1. germylpotassium (KGeH3) (Pm), antimony substitutional on germanium, 1 out of 6: r2SCAN ΔE_sub 1.84 eV
2. Cu6Zn5Ge (P2/m), cobalt substitutional on copper (next to 4 Cu, 2 Ge and 6 Zn), 1 out of 12: LDA (remark: doubtful: it includes the strain energy of another functional's geometry) ΔE_sub -0.15 eV
3. RhIn5 (I4/mcm), magnesium substitutional on indium (10-fold site), 1 out of 20: HSE06 (remark: doubtful: it includes the strain energy of another functional's geometry) ΔE_sub -0.35 eV
4. LiP (P21/c), Mg substituting for Li (9-fold site), 1 in 32: r2SCAN ΔE_sub 1.32 eV
5. SrHf3As4 (P6_3/mmc), titanium substitutional on hafnium (site 2 of 2), 1 out of 18: MACE-MPA-0 (machine-learned potential) ΔE_sub 0.42 eV
6. ordered Sr0.5Ca0.5LaIn2 (R-3m), silver substitutional on indium (14-fold site), 1 out of 16: HSE06 ΔE_sub 0.42 eV
7. Ta3Mn (Pm-3n), tungsten substitutional on tantalum, 1 out of 24: PBEsol ΔE_sub -0.06 eV
8. Pt5GaBi (P4/mmm), antimony substitutional on bismuth, 1 out of 4: PET-OMat-S (machine-learned potential) ΔE_sub -0.72 eV